Computed values

crystal & symmetry & system & theory & remark & result \\
\hline
antifluorite sodium selenide & - & - & evGW0@r²SCAN & - & calculated largest gap near E$_F$ 3.816 eV; calculated energy gap between occupied and unoccupied states 3.816 eV \\
magnesium zinc oxide Mg$_5$Zn$_3$O$_8$ & R$\bar{3}$m, No. 166 & Al$_{\mathrm{Mg}}$ (site 1 of 3), 20% Al substitution & r2SCAN meta-GGA & - & cell length a 3.025 angstrom; c 59.53 angstrom; mean dopant–neighbour distance over the 6 closest atoms 2.029 angstrom; change in cell volume per atom 3.925 % \\
barium copper oxide Ba$_2$CuO$_3$ & Immm, No. 71 & Be$_{\mathrm{Cu}}$, 1/5 substitution & r²SCAN+SOC & doubtful: it includes the strain energy of another functional's geometry & substitutional energy -2.92 eV \\
barium titanium iron oxide Ba$_2$TiFeO$_6$ & Fm$\bar{3}$m, No. 225 & substitutional vanadium on the Ti site, 1/4 substitution & HSE06 hybrid DFT & - & DOS within ~0.4 eV of E$_F$ 0.135 states/eV per atom; spin polarization near E$_F$ 73.06 %; total spin moment per cell 17 Bohr magnetons; max. atomic spin moment m$_s$ 3.957 Bohr magnetons \\
intermetallic Au$_4$Sn$_2$Bi$_3$ & C2/m, No. 12 & (100) surface plane, film thickness 11.8 Å & r2SCAN meta-GGA & - & mean NN distance 2.880 angstrom; vertical distance between the film's topmost and bottommost nuclei 10.16 angstrom; minimum distance between any two atoms 2.775 angstrom \\
hexagonal Ni$_3$Sn & - & Cd$_{\mathrm{Ni}}$, 1/18 substitution & SevenNet-0 (machine-learned potential) & - & substitutional energy 0.91 eV \\
FePt4Ni4 & I4/mmm & (110) surface, 11.1 Å film & HSE06 hybrid DFT & doubtful: the cells may be in different spin or electronic states, so their differences needn't come from the stated change & total magnetic moment per atom 1.03 μB/atom \\
intermetallic Pt$_3$In$_8$Ga & Pm$\bar{3}$m, No. 221 & (111) surface plane, film thickness 11.1 Å & r²SCAN+SOC & - & E$_{vac}$ − E$_F$ 4.18 eV \\
Zn$_7$SSe$_6$ & Imm2, No. 44 & - & HSE06 hybrid DFT & - & calculated largest gap near E$_F$ 2.402 eV; calculated energy gap between occupied and unoccupied states 2.402 eV \\
intermetallic NbW$_5$Mo$_2$ & I4/mmm, No. 139 & Mo$_{\mathrm{Nb}}^{0}$, 32-atom supercell & SG4 & - & DOS within ~0.4 eV of E$_F$ 0.468 states/eV per atom \\
Al$_4$P$_3$As & Amm2, No. 38 & P$_{\mathrm{i}}^{0}$, 32-atom supercell & r2SCAN meta-GGA & - & calculated largest gap near E$_F$ 0.330 eV; calculated energy gap between occupied and unoccupied states 0.000 eV \\
calcium tin sulfide CaSn$_2$S$_3$ & I4/mmm, No. 139 & - & optPBE-vdW & - & effective mass of electrons 0.13 mₑ \\
MoCrMnAl & F-43m & - & DFT (PBEsol) & - & total magnetic moment per atom 0.50 μB/atom \\
intermetallic HfZrMoZn & P4mm, No. 99 & (110) surface plane, film thickness 9.5 Å & DFT (PBEsol) & - & DOS within ~0.2 eV of E$_F$ 0.988 states/eV per atom \\
Ga$_2$Al$_2$AsSb$_3$ & Pmm2, No. 25 & As$_{\mathrm{Ga}}^{0}$ (next to 2 As and 2 Sb), pure-element reservoirs, 32-atom supercell & PET-OMat-S (machine-learned potential) & - & formation enthalpy 1.20 eV \\
theta-TaN & P-6m2 & Re substituting for Ta, 1 in 18 & GAM & - & DOS within ~0.4 eV of E$_F$ 0.187 states/eV per atom \\
YAlGeO5 & Pbam & N substituting for O (next to 2 Ge), 1 in 20 & N12 & - & total spin moment per cell 1 Bohr magnetons; max. atomic spin moment m$_s$ 0.544 Bohr magnetons \\
BiRu3O6 & R3 & neutral O vacancy (4-fold site), 30-atom cell & r²SCAN+D3(BJ) & - & DOS within ~0.4 eV of E$_F$ 0.617 states/eV per atom \\
magnesium zinc selenide Mg$_2$Zn$_3$Se$_5$ & I$\bar{4}$m2, No. 119 & (100) surface plane, film thickness 4.1 Å & r2SCAN meta-GGA & - & calculated minimum vertical band gap 3.087 eV \\
Fe3Co2Pt & P-3m1 & (10-10) surface, 14.0 Å film & r2SCAN meta-GGA & - & DOS within ~0.2 eV of E$_F$ 0.722 states/eV per atom; spin polarization near E$_F$ -57.78 % \\
Sc$_5$SbTe$_5$ & P$\bar{1}$, No. 2 & V$_{\mathrm{Te}}^{0}$ (site 2 of 3), pure-element reservoirs, 33-atom supercell & r2SCAN meta-GGA & - & formation enthalpy 3.85 eV \\
Cr2B & I4/mcm & (101) surface, 11.4 Å film & DFT (PBEsol) & - & surface energy 3.87 J/m^2 \\
MgCdSTe & P4/mmm, No. 123 & - & r²SCAN+D3(BJ) & - & volume per atom 23.1 A^3/atom \\
intermetallic Ti$_5$Ir$_6$Zn & C2/m, No. 12 & - & r2SCAN meta-GGA & - & cell length a 7.979 angstrom; b 12.42 angstrom; c 4.148 angstrom \\